thermal ALD of CuAl2 on Al-terminated θ-CuAl2(001) from Cu(P(CH3)3)(acac), then Al(N(CH3)2)3, then H2, doses: 10 Pa for 2 s then 100 Pa for 10 s then 100 Pa for 10 s, with 5 s purges, acac: acetylacetonate by a mean-field microkinetic model on rev-vdW-DF2 (worse than guessing on published processes) (remark: this model missed its lab check; the precursor already loosens a ligand as it lands; the model has no sink for the precursor's carbon, so any that stays limits growth; saturation is unsure, as dense layers rebuild the surface; no growth of CuAl2, with solid Al2O3 favoured; that may be false, as this functional puts deposition too far uphill; not yet steady) => net number of Al atoms deposited per unit area per cycle at 400 °C 0.021 atoms/nm², net number of Cu atoms deposited per unit area per cycle at 400 °C 0.00 atoms/nm²
thermal ALD of Al3Sc on Al/Sc-terminated Al3Sc(111) from Sc(MeCp)3, then AlH3(N(CH3)3), doses: 10 Pa for 2 s then 100 Pa for 10 s, with 5 s purges by a mean-field microkinetic model on r2SCAN+rVV10//rev-vdW-DF2 (worse than guessing on published processes) (remark: this model missed its lab check; growth from the precursor alone may be false; the precursor already loosens a ligand as it lands; the model has no sink for the precursor's carbon, so any that stays limits growth; saturation is unsure, as dense layers rebuild the surface; the cycles deposit an excess of the co-reactant's metal, with solid Al4C3 favoured; the co-reactant alone keeps depositing its own metal) => net number of Al atoms deposited per unit area per cycle at 200 °C 4.2e+06 atoms/nm², net number of Sc atoms deposited per unit area per cycle at 200 °C 0.00 atoms/nm², net number of Al atoms deposited per unit area per cycle at 300 °C 1.2e+07 atoms/nm², net number of Sc atoms deposited per unit area per cycle at 300 °C 0.00 atoms/nm²
thermal ALD of RhAl on Al/Rh-terminated RhAl(110) from RhCl3, then Al(CH3)3, doses: 10 Pa for 2 s then 100 Pa for 10 s, with 5 s purges by a mean-field microkinetic model on rev-vdW-DF2 (worse than guessing on published processes) (remark: this model missed its lab check; growth from the precursor alone may be false; saturation is unsure, as dense layers rebuild the surface; unlimited, CVD-like growth from an endless supply of gas, off the film's composition, with solid C favoured; growth may be false, as a reactant would probably just condense) => net number of Al atoms deposited per unit area per cycle at 300 °C 0.013 atoms/nm², net number of Rh atoms deposited per unit area per cycle at 300 °C 5.3 atoms/nm², net number of Al atoms deposited per unit area per cycle at 400 °C 0.036 atoms/nm², net number of Rh atoms deposited per unit area per cycle at 400 °C 5.0 atoms/nm²
thermal-mode ALD of RuAl, step 1 Ru3(CO)12, step 2 Al(C2H5)3, on the Al-terminated RuAl(100) growth surface, doses: 10 Pa for 2 s then 100 Pa for 10 s, with 5 s purges by a mean-field microkinetic model on RPBE//rev-vdW-DF2 (worse than guessing on published processes) (remark: this model missed its lab check; growth from the precursor alone may be false; the model has no sink for the precursor's carbon, so any that stays limits growth; no growth of RuAl, with solid C favoured; that may be false, as this functional puts deposition too far uphill) => net number of Al atoms deposited per unit area per cycle at 100 °C 0.00 atoms/nm², net number of Ru atoms deposited per unit area per cycle at 100 °C 0.00 atoms/nm², net number of Al atoms deposited per unit area per cycle at 200 °C 0.00 atoms/nm², net number of Ru atoms deposited per unit area per cycle at 200 °C 0.00 atoms/nm², net number of Al atoms deposited per unit area per cycle at 300 °C 0.00 atoms/nm², net number of Ru atoms deposited per unit area per cycle at 300 °C 0.00 atoms/nm²
thermal ALD of TiAl on Al-terminated γ-TiAl(110) from Ti(N(CH3)2)3Cp, then Al(CH3)3, then H2, doses: 10 Pa for 2 s then 100 Pa for 10 s then 100 Pa for 10 s, with 5 s purges by a mean-field microkinetic model on r2SCAN+rVV10//rev-vdW-DF2 (worse than guessing on published processes) (remark: this model missed its lab check; the model has no sink for the precursor's carbon, so any that stays limits growth; the slab's lower magnetic state isn't used; the cycles deposit an excess of the co-reactant's metal, with solid C favoured; the co-reactant alone keeps depositing its own metal) => net number of Al atoms deposited per unit area per cycle at 400 °C 9.4 atoms/nm², net number of Ti atoms deposited per unit area per cycle at 400 °C 0.00 atoms/nm²
thermal ALD of Al3Ti on Al-terminated Al3Ti(110) from Ti(N(CH3)2)2Cl2, then Al(CH3)2Cl, then H2, doses: 10 Pa for 2 s then 100 Pa for 10 s then 100 Pa for 10 s, with 5 s purges by a mean-field microkinetic model on RPBE//rev-vdW-DF2 (worse than guessing on published processes) (remark: this model missed its lab check; growth from the precursor alone may be false; the model has no sink for the precursor's carbon, so any that stays limits growth; saturation is unsure, as dense layers rebuild the surface; no growth of Al3Ti, with solid C favoured; that may be false, as this functional puts deposition too far uphill) => net number of Al atoms deposited per unit area per cycle at 400 °C 0.00 atoms/nm², net number of Ti atoms deposited per unit area per cycle at 400 °C 0.00 atoms/nm²
thermal ALD of CoAl on Al/Co-terminated CoAl(110) from Co(iPr-amd)2, then Al(C2H5)3, doses: 10 Pa for 2 s then 100 Pa for 10 s, with 5 s purges, iPr-amd: N,N'-diisopropylacetamidinate by a mean-field microkinetic model on RPBE//rev-vdW-DF2 (worse than guessing on published processes) (remark: this model missed its lab check; the precursor already loosens a ligand as it lands; the model has no sink for the precursor's carbon, so any that stays limits growth; the precursor may be bound too weakly, as this method favours another spin; no growth of CoAl, with solid C favoured; that may be false, as this functional puts deposition too far uphill; the co-reactant alone keeps depositing its own metal; not yet steady) => net number of Al atoms deposited per unit area per cycle at 400 °C 0.41 atoms/nm², net number of Co atoms deposited per unit area per cycle at 400 °C 0.00 atoms/nm²
thermal ALD of IrAl on Al/Ir-terminated IrAl(110) from Ir(CH2CHCH2)3, then Al(N(CH3)2)3, then H2, doses: 10 Pa for 2 s then 100 Pa for 10 s then 100 Pa for 10 s, with 5 s purges by a mean-field microkinetic model on r2SCAN+rVV10//rev-vdW-DF2 (worse than guessing on published processes) (remark: this model missed its lab check; the model has no sink for the precursor's carbon, so any that stays limits growth; self-limited growth, off the film's composition) => net number of Al atoms deposited per unit area per cycle at 400 °C 3.4 atoms/nm², net number of Ir atoms deposited per unit area per cycle at 400 °C 1.1 atoms/nm²
thermal ALD of Al3Ta on Al-terminated Al3Ta(110) from Ta((CH3)3CN)(N(CH3)2)3, then Al(N(CH3)2)3, then H2, doses: 10 Pa for 2 s then 100 Pa for 10 s then 100 Pa for 10 s, with 5 s purges by a mean-field microkinetic model on r2SCAN+rVV10//rev-vdW-DF2 (worse than guessing on published processes) (remark: this model missed its lab check; growth from the precursor alone may be false; the model has no sink for the precursor's carbon, so any that stays limits growth; saturation is unsure, as dense layers rebuild the surface; no growth of Al3Ta, with solid AlN favoured; that may be false, as this functional puts deposition too far uphill) => net number of Al atoms deposited per unit area per cycle at 200 °C 0.00 atoms/nm², net number of Ta atoms deposited per unit area per cycle at 200 °C 0.00 atoms/nm², net number of Al atoms deposited per unit area per cycle at 300 °C 0.30 atoms/nm², net number of Ta atoms deposited per unit area per cycle at 300 °C 0.0066 atoms/nm²
thermal ALD of NiAl on Al/Ni-terminated NiAl(110) from Ni(EtCp)2, then Al(CH3)2Cl, then H2, doses: 10 Pa for 2 s then 100 Pa for 10 s then 100 Pa for 10 s, with 5 s purges by a mean-field microkinetic model on rev-vdW-DF2 (worse than guessing on published processes) (remark: this model missed its lab check; growth from the precursor alone may be false; the model has no sink for the precursor's carbon, so any that stays limits growth; unlimited, CVD-like growth from an endless supply of gas, off the film's composition, with solid C favoured) => net number of Al atoms deposited per unit area per cycle at 300 °C 1.4 atoms/nm², net number of Ni atoms deposited per unit area per cycle at 300 °C 0.44 atoms/nm²